DFT results

formula, space group, system, theory, ground-state q_Bader(Ge) [e], defect-induced change in the Bader charge on germanium [e]
diamond-cubic germanium, Fd-3m, "Be substitutional (Be_Ge), at the measured lattice, charge -2, atom: Ge with 1 Be at 2.24 Å and 3 Ge at 2.46 Å, 2.2 Å from the defect", DFT (r2SCAN), -0.34, -0.34